Crystal; Space group; Case; Method; Remark; Result; lab value
a 4-atom Ta cluster on bare TiN(111), ending in Ti; -; unreacted with the surface; GGA-PBEsol; "the same calculation in r2SCAN+rVV10 missed its lab check; includes a change of the slab's own moment; the slab's magnetism may be an artefact"; energy of the heaped or upright form less the flat-lying form 1.77 eV; -
AlNi; Pm-3m, #221; -; r2SCAN meta-GGA; -; "Bader charge of Ni (on the site beside 8 Al and 6 Ni) -1.86 e; Bader charge of Al (on the site beside 8 Ni and 6 Al) 1.86 e"; -
gas-phase reaction CoCp(CO)2 + SiH(NH2)3 → CoH(CO)2 + Si(NH2)3(cyclo[CHCHCHCHCH]); -; "second reactant: a molecular model of a hydride on nitride; surface modeled: silicon nitride"; PW6B95-D3(BJ)//ωB97X-D3(BJ); "not checked against measurements; the saddle lies below the separated products; another of the model's groups binds in the highest saddle, which may lie too low; part of the path wasn't followed, so the barrier may be higher"; enthalpy of activation at 298 K (singlet pathway, from separated reactants) 171.9 kJ/mol; -
gas-phase dissociative ionization e⁻ + BCl2(OPh) → BCl(OPh) + Cl⁺ + 2 e⁻; -; -; PBE0-D3(BJ)//ωB97X-D3(BJ); not checked against measurements; reaction threshold energy from thermochemistry at 0 K 18.04 eV; -
electron-induced dipolar dissociation (DD) of an isolated LaH molecule into La⁺ and H⁻; -; -; B2GP-PLYP-D3(BJ)//ωB97X-D3(BJ); "not checked against measurements; an atom's spin-orbit lowering may be too small"; reaction threshold energy from thermochemistry at 0 K 7.68 eV; -
InGaZnO₄ with an amorphous structure; -; "O atom (bonded to 1 In, 1 Ga and 1 Zn; 3.49 Å from the defect) at interstitial H (charge -1; as H on metal; nearest metals Zn at 1.7 Å, Zn at 1.7 Å, Zn at 2.6 Å, Zn at 2.8 Å and Zn at 3.3 Å)"; LAK on r2SCAN geometries; "such values missed their lab check; a learned potential made the glass; usually not the lowest form at this charge; includes a lasting rearrangement of the glass"; ¹⁷O quadrupole coupling constant (C_Q) 4.50 MHz; -
amorphous SiO₂ with 4.1 OH/nm²; -; CF3COOH adsorbed, 1.45 nm² periodic slab model; r2SCAN+rVV10; "one patch of a glass that a learned potential made; the slab has a lower form"; "change in the surface-normal dipole moment per cell on adsorption, positive if its positive end is on the vacuum side -0.13 e Å; shift in the adsorption energy due to zero-point vibrations 0.06 eV; entropy change upon adsorption within the harmonic approximation, T = 250 °C, p = 1 bar -186 J/(mol K)"; -
one Re atom on a free-standing 1H-WSe₂ sheet with an isolated W vacancy; -; binding site reached from above the sheet; r2SCAN+rVV10; this method missed its lab check; out-of-plane position relative to the sheet centre plane 0.00 Å; -
hydroxylated monoclinic ZrO₂ (-111) facet with 4.5 μ-OH groups per nm²; -; "C atom (in C6H4N3; bonded to H and 2 C; one of 4 alike) of reacted benzotriazole (split into C6H4N3 (on Zr) and H (on O)), adsorbed at a surface density of 0.75 × 10¹⁴ per cm²"; r2SCAN ΔSCF on r2SCAN+rVV10 geometries; "its lab check passed, but had no case like this; other products may be lower"; EB(C 1s) (adsorbate-free surface E_vac = 0, calibrated to one experimental line) 289.63 eV; -
tetragonal TiBaO₃; P4mm, #99; Cuᵢ; G0W0@r2SCAN + r2SCAN relaxation energies; "the perfect host is probably unstable at 0 K; a lower state may be missing; less sure for a partly filled d or f shell; the host's gap is unsure; not converged with the cell's size; not checked against measurements"; (+3/+2) level relative to the valence band maximum 0.93 eV; -
intermediate in the aqueous cleavage of the Si-O bond of Si(CH2Cl)(OH)2-OSiH3 (a cluster model of a low-k film or a silane's monolayer) by H3PO4; -; "3 further explicit waters, etchant at 1 mol/L, associative path; at this point: adduct"; ωB97M-V/SMD//B3LYP-D4; -; "Wiberg index of the scissile Si–O bond to the leaving group 0.69; IAO partial charge of the central Si 1.78 e; intrinsic atomic orbital (IAO) charge of the departing oxygen -1.02 e"; -
amorphous Ta₂O₅ with 4.7 OH/nm²; -; "reaction [C5H7O2]* + MoCl5 → Cl* + [C5H7O2]MoCl4* at a full inhibitor layer of acetylacetone (enol) (bound by Hacac + OH* → C5H7O2* + H2O; 3.1 per nm²), surface cell area 1.27 nm², p = 10 Pa"; transition-state theory on optB88-vdW//r2SCAN+rVV10; "not checked against measurements; a higher saddle may lie on the way; an unconfirmed saddle; in the adsorbed product the ligand only bridges to the surface; one patch of a glass that a learned potential made; the product can fall back, so it assumes a further step that takes 1 s; the slab has a lower form; with estimated vibrations"; "log10(r_net / s⁻¹) per site at 250 °C, competing reactions neglected -7.2; log10(r_net / s⁻¹) per site at 400 °C, competing reactions neglected -8.5; log10(r_net / s⁻¹) per site at 550 °C, competing reactions neglected -9.3"; -
bond scission in adsorbed SiH₃OC(CH₃)(CHC(CH₃)(O)) yielding the adsorbates SiH₂OC(CH₃)(CHC(CH₃)(O)) and H on the Si-terminated (011) facet of IrSi (cell edges b < a < c); -; -; RPBE//rev-vdW-DF2; "the saddle has no imaginary mode on a rigid slab; it probably has a faster way to split; the saddle is mainly another motion than the bond's breaking"; apparent activation energy relative to the gas-phase reactant -0.02 eV; -
bare (0001)-oriented ruthenium surface; -; N atom (bonded to N) of intact adsorbed N2, adsorbed at a surface density of 0.99 × 10¹⁴ per cm²; PBEsol ΔSCF on r2SCAN+rVV10 geometries; -; N 1s binding energy (referenced to the Fermi level, calibrated to one measured line) 398.65 eV; -
InNiY; P-62m, #189; r²SCAN geometry; r2SCAN + Boltzmann transport with a constant mean free path; not checked against measurements; "three-axis average of the transverse orbital MR at a field-mean free path product of 100 T nm 2.4 %; three-axis average of the transverse orbital MR at a field-mean free path product of 1000 T nm 50 %; orbital Δρ/ρ (B ∥ I, three-axis average, Bℓ = 100 T nm) 1.2 %; orbital Δρ/ρ (B ∥ I, three-axis average, Bℓ = 1000 T nm) 19 %"; -
3C-SiC; F-43m, #216; P_Si-O_C, most stable configuration of each charge state; r2SCAN meta-GGA; not checked against measurements; "minimum principal component of the elastic dipole tensor, charge state +1, Fermi level at the valence band maximum (positive for expansion) -8.3 eV; elastic dipole tensor, middle principal component, q = +1, EF at VBM, positive if the defect expands the lattice -8.3 eV; P_max(q = +1, EF = E_VBM), largest eigenvalue of the elastic dipole tensor (positive = expansion) 19.3 eV"; -
Mo₂N; I4₁/amd, #141; substrate-free layer, 0.64 nm thick, parallel to the (100) plane, number of atomic layers: 3, T: 300 K, transport axis: [001]; PBEsol on rescaled r2SCAN geometries; not checked against measurements; "ballistic conductance normalised to width 5.11 G₀/nm; area-specific ballistic conductance G_bal/A 0.625 ×10¹⁵ S/m²; area-normalized ballistic conductance relative to bulk 0.700; electrical conductivity normalized to the bulk value for the same constant relaxation time 0.469"; -
Pca2₁ HfO₂; -; (011) film, biaxial strain ε = 0%, uniform switching, tetragonal pathway; r2SCAN+rVV10; -; "average anion displacement during polarization switching, measured against the cations 0.572 Å; Z* of an anion averaged over its travel -1.95 e"; -
NiSi₂ (311) surface; Fm-3m, #225; outer planes as cut: Ni/Si/Si/Ni at depths of 0.0/0.4/1.2/1.6 Å; rev-vdW-DF2; not checked against measurements; work function 4.61 eV; NiSi2 (Fm-3m): work function = 5.03 eV
Cl-covered Si(001)-2×1 with rebonded SB steps; -; "reaction GeH4(g) + Cl* → H* + GeH3Cl(g) (exchange with a surface group; the two bonds swap partners) at a surface Si atom that is rebonded to a step, 4.73 nm² simulation cell"; transition-state theory on ωB97M-V//r2SCAN+rVV10; not checked against measurements; "log10 of the rate in s⁻¹ per unoccupied site for gas-phase reactant at 1 Torr crossing the barrier at 400 °C -8.0; log10 of the rate in s⁻¹ per unoccupied site for gas-phase reactant at 1 Torr crossing the barrier at 600 °C -5.5; log10 of the rate in s⁻¹ per unoccupied site for gas-phase reactant at 1 Torr crossing the barrier at 800 °C -3.8; log10 of the rate in s⁻¹ per unoccupied site for gas-phase reactant at 1 Torr crossing the barrier at 1000 °C -2.7; base-10 logarithm of the rate constant (s⁻¹) at 400 °C, with the adsorbed state as the initial state -0.8; base-10 logarithm of the rate constant (s⁻¹) at 600 °C, with the adsorbed state as the initial state 2.1"; -
an isolated pair of neutral C and W atoms; -; lowest electronic state found, head-on collision, by centre-of-mass energy; scalar-relativistic LDA; "not checked against measurements; lacks spin-orbit coupling, which matters here"; "distance of closest approach at 1 eV 1.289 Å; distance of closest approach at 3 eV 1.256 Å; distance of closest approach at 10 eV 1.170 Å; distance of closest approach at 30 eV 1.031 Å; distance of closest approach at 100 eV 0.832 Å"; -
reaction MoO2F2(g) + H2O(g) → Mo(s) + 3/2 O2(g) + 2 HF(g); -; -; r2SCAN+rVV10//rev-vdW-DF2; this method missed its lab check, putting depositions too far uphill; "electronic reaction energy ΔEr 7.69 eV; thermodynamic driving force as ΔG of reaction at 200 °C, each gas at 1 bar 6.71 eV; thermodynamic driving force as ΔG of reaction at 300 °C, each gas at 1 bar 6.52 eV; thermodynamic driving force as ΔG of reaction at 400 °C, each gas at 1 bar 6.34 eV"; -
clean C54-TiSi₂(001); -; "surface Ti atom (bonded to 8 Si, and to Cl of the adsorbate; level with the adsorbate-free surface's top heavy atom) beside intact adsorbed HCl, adsorbed at a surface density of 0.64 × 10¹⁴ per cm²"; r2SCAN+rVV10; "the thin slab distorts; the surface is metastable, as it has a lower form; at best metastable, as a reacted form is lower"; "minimum Ti–Si bond length 2.55 Å; maximum Ti–Si bond length 2.89 Å; length of the Ti-Cl bond to the adsorbed species 2.65 Å"; -
β-Ga2O3; C2/m; Fe on Ga's site, charge +1, spin 2, on the Ga site with 6 O at a mean 2.00 Å, about C1 symmetry, nucleus: O with 1 Fe at 1.87 Å and 2 Ga at 1.88 Å, 1.87 Å from the atom with the most spin; HSE06 hybrid DFT; the ground state is unsure; "Fermi contact hyperfine coupling a_iso of ¹⁷O -7.49 MHz; anisotropic ¹⁷O hyperfine coupling constant b (A∥ = a + 2b) -2.60 MHz; ¹⁷O quadrupolar coupling constant CQ 6.81 MHz; EFG asymmetry parameter η 0.54; Voronoi spin population of the atom 0.048 electrons; s-orbital spin population in the atom's PAW sphere 0.003 electrons"; -